First-principles data

a-InGaZnO₄ model prepared by cooling at 270 K/ps, In atom (neighbours O at 2.08, 2.11, 2.13, 2.16 and 2.18 Å; nearest metal Zn at 3.06 Å), undefected host, quenched structure no. 4 / LAK ΔSCF on r2SCAN geometries (remark: not checked against measurements; a learned potential made the glass) / indium 3d core-level binding energy minus its mean value in the film without defects 0.17 eV
amorphous InGaZnO_x (In/Ga/Zn molar ratio 2/2/1), In atom (with a share of the trapped electrons; neighbours O at 2.13, 2.21, 2.25, 2.37 and 2.45 Å; nearest metal Ga at 2.59 Å; 3.74 Å from the defect) at interstitial H (charge -1; as a hydroxyl; nearest metals Zn at 2.3 Å, Zn at 2.4 Å, Ga at 2.7 Å, Zn at 2.7 Å and Ga at 2.7 Å) / HSE06 ΔSCF on r2SCAN geometries (remark: not checked against measurements; a learned potential made the glass; the structure isn't a minimum in HSE06; metals trap two of the electrons, and in HSE06 such forms are almost never as stable as charge +1; without the cell's charged background, about 0.2 eV higher per unit of positive charge) / indium 3d core-level binding energy minus its mean value in the film without defects -0.51 eV
amorphous In-Ga-Zn oxide (In:Ga:Zn = 3:2:1), In atom (neighbours O at 2.16, 2.18, 2.19 and 2.25 Å; H at 1.78 Å; nearest metal Ga at 2.93 Å; 1.78 Å from the defect) at an O vacancy holding two H (charge 0; as two H on metals; the missing O was bonded to 2 In and 1 Zn; nearest metals In at 2.0 Å, Zn at 2.3 Å, In at 2.4 Å, Ga at 2.8 Å and Ga at 3.4 Å) / HSE06 ΔSCF on r2SCAN geometries (remark: not checked against measurements; a learned potential made the glass) / indium 3d core-level binding energy minus its mean value in the film without defects 0.66 eV
amorphous InGaZnO_x (In/Ga/Zn molar ratio 1/3/2), In atom (with a share of the trapped electrons; neighbours O at 2.19, 2.23, 2.35, 2.45 and 2.55 Å; nearest metal Zn at 2.72 Å; 2.04 Å from the defect) at an O vacancy (charge 0; the missing O was bonded to 1 In, 1 Ga and 1 Zn; nearest metals Zn at 1.7 Å, In at 2.0 Å, Ga at 2.6 Å, Zn at 3.2 Å and Ga at 3.6 Å) / LAK ΔSCF on r2SCAN geometries (remark: not checked against measurements; a learned potential made the glass) / indium 3d core-level binding energy minus its mean value in the film without defects -0.56 eV
amorphous InGaZnO_x (In/Ga/Zn molar ratio 4/2/3), In atom (neighbours O at 2.14, 2.16, 2.16, 2.27 and 2.34 Å; H at 1.99 Å; nearest metal Ga at 3.12 Å; 1.99 Å from the defect) at an O vacancy holding one H (charge +1; as H on metal; the missing O was bonded to 3 In; nearest metals In at 2.1 Å, In at 2.2 Å, In at 2.4 Å, In at 3.1 Å and In at 3.2 Å) / HSE06 ΔSCF on r2SCAN geometries (remark: not checked against measurements; a learned potential made the glass; without the cell's charged background, about 0.2 eV higher per unit of positive charge) / indium 3d core-level binding energy minus its mean value in the film without defects 0.27 eV
non-crystalline In₂O₃, In atom (with a share of the trapped electrons; neighbours O at 2.10, 2.17, 2.25, 2.28 and 2.37 Å; nearest metal In at 2.94 Å; 5.31 Å from the defect) at interstitial H (charge -1; as a hydroxyl; nearest metals In at 2.5 Å, In at 2.5 Å, In at 2.6 Å, In at 2.8 Å and In at 2.8 Å) / HSE06 ΔSCF on r2SCAN geometries (remark: not checked against measurements; a learned potential made the glass; it may ionize in a larger cell; metals trap two of the electrons, and in HSE06 such forms are almost never as stable as charge +1; includes a lasting rearrangement of the glass; without the cell's charged background, about 0.2 eV higher per unit of positive charge) / indium 3d core-level binding energy minus its mean value in the film without defects -0.69 eV
amorphous In-Ga-Zn oxide (In:Ga:Zn = 10:1:1), In atom (neighbours O at 2.09, 2.09, 2.16, 2.18 and 2.28 Å; nearest metal In at 3.36 Å; 2.5 Å from the defect) at an O vacancy (charge +2; the missing O was bonded to 3 In; nearest metals In at 2.3 Å, In at 2.3 Å, In at 2.5 Å, In at 3.1 Å and In at 3.2 Å) / LAK ΔSCF on r2SCAN geometries (remark: not checked against measurements; a learned potential made the glass; without the cell's charged background, about 0.2 eV higher per unit of positive charge) / indium 3d core-level binding energy minus its mean value in the film without defects 0.45 eV
amorphous InGaZnO_x (In/Ga/Zn molar ratio 5/1/6), In atom (with a share of the trapped electrons; neighbours O at 2.10, 2.21, 2.26 and 2.60 Å; nearest metal In at 2.86 Å; 4.55 Å from the defect) at interstitial H (charge -1; as a hydroxyl; nearest metals Zn at 2.4 Å, Zn at 2.5 Å, In at 2.6 Å, In at 2.6 Å and In at 3.1 Å) / HSE06 ΔSCF on r2SCAN geometries (remark: not checked against measurements; a learned potential made the glass; it may ionize in a larger cell; metals trap two of the electrons, and in HSE06 such forms are almost never as stable as charge +1; includes a lasting rearrangement of the glass; without the cell's charged background, about 0.2 eV higher per unit of positive charge) / indium 3d core-level binding energy minus its mean value in the film without defects -0.21 eV
CuAu-type GaInAs₂, In-site Sn (Sn_In), In and Ga in alternate (001) planes (the real alloy is mostly random), charge +1, atom: In with 4 As at 2.62 to 2.65 Å, 4.2 Å from the defect / PBEsol ΔSCF on r2SCAN geometries (remark: such values missed their lab check, which had only other elements; one k-point can split like atoms by about 0.3 eV) / In 3d BE shift vs. pristine crystal 0.22 eV
amorphous indium gallium oxide with an atomic In:Ga ratio of 3:1, In atom (neighbours O at 2.12, 2.13, 2.22, 2.27 and 2.44 Å; H at 1.88 Å; nearest metal In at 3.14 Å; 1.88 Å from the defect) at an O vacancy holding one H (charge +1; as H on metal; the missing O was bonded to 4 In; nearest metals In at 2.0 Å, In at 2.4 Å, In at 2.5 Å, In at 2.6 Å and In at 3.2 Å) / LAK ΔSCF on r2SCAN geometries (remark: not checked against measurements; a learned potential made the glass; without the cell's charged background, about 0.2 eV higher per unit of positive charge) / indium 3d core-level binding energy minus its mean value in the film without defects 0.18 eV
amorphous InGaZnO_x (In/Ga/Zn molar ratio 1/2/1), In atom (neighbours O at 2.06, 2.09, 2.12, 2.17 and 2.37 Å; nearest metal Zn at 2.86 Å; 3.92 Å from the defect) at an O vacancy (charge +2; the missing O was bonded to 1 In and 2 Ga; nearest metals In at 1.8 Å, Ga at 1.9 Å, Ga at 2.2 Å, Ga at 3.5 Å and Zn at 3.7 Å) / HSE06 ΔSCF on r2SCAN geometries (remark: not checked against measurements; a learned potential made the glass; includes a lasting rearrangement of the glass; without the cell's charged background, about 0.2 eV higher per unit of positive charge) / indium 3d core-level binding energy minus its mean value in the film without defects -0.15 eV
amorphous In-Zn oxide (In:Zn = 1:1), metal with a share of the trapped electrons at an O vacancy (charge 0) / r2SCAN ΔSCF (remark: not checked against measurements; a learned potential made the glass; some sites may ionize in a larger cell; some sites aren't minima in HSE06; some sites include a lasting rearrangement of the glass) / mean In 3d core-level binding-energy shift over the 4 sites bonded to 5 O (relative to the In mean in the defect-free film) -0.16 eV / Zn 2p XPS binding-energy shift from the element's average in the defect-free film (mean over 8 Zn-occupied sites) 0.16 eV / lowest Zn 2p binding energy shift among 8 Zn sites with respect to the Zn average in the defect-free film -0.12 eV / Zn 2p core-level binding energy shift relative to the Zn average in the defect-free film (maximum over 8 sites where the atom is Zn) 0.46 eV / Zn 2p XPS BE shift variability between sites where the probed atom is Zn (1 SD, n = 8) 0.22 eV
amorphous InGaZnO_x (In/Ga/Zn molar ratio 3/1/1), In atom (with a share of the trapped electrons; neighbours O at 2.01, 2.15, 2.17 and 2.36 Å; nearest metal Ga at 2.63 Å; 1.63 Å from the defect) at an O vacancy holding one H (charge -1; as H on metal; the missing O was bonded to 2 In and 2 Zn; nearest metals Ga at 1.6 Å, In at 1.6 Å, Zn at 2.1 Å, Ga at 3.2 Å and Zn at 3.4 Å) / HSE06 ΔSCF on r2SCAN geometries (remark: not checked against measurements; a learned potential made the glass; it may ionize in a larger cell; metals trap two of the electrons, and in HSE06 such forms are almost never as stable as charge +1; without the cell's charged background, about 0.2 eV higher per unit of positive charge) / indium 3d core-level binding energy minus its mean value in the film without defects -0.86 eV
amorphous In-Ga-Zn oxide (In:Ga:Zn = 3:1:2), In atom (neighbours O at 2.13, 2.22, 2.24, 2.27 and 2.48 Å; H at 1.74 Å; nearest metal Zn at 3.16 Å; 1.74 Å from the defect) at interstitial H (charge -1; as H on metal; nearest metals In at 1.7 Å, In at 3.1 Å, In at 3.3 Å, Ga at 3.6 Å and Zn at 3.7 Å) / LAK ΔSCF on r2SCAN geometries (remark: not checked against measurements; a learned potential made the glass; usually not the lowest form at this charge; without the cell's charged background, about 0.2 eV higher per unit of positive charge) / indium 3d core-level binding energy minus its mean value in the film without defects -0.21 eV
amorphous InGaZnO_x (In/Ga/Zn molar ratio 2/1/1), In atom (neighbours O at 2.02, 2.08, 2.12, 2.13 and 2.15 Å; nearest metal In at 3.12 Å), undefected host, quenched structure no. 7 / LAK ΔSCF on r2SCAN geometries (remark: not checked against measurements; a learned potential made the glass) / indium 3d core-level binding energy minus its mean value in the film without defects -0.14 eV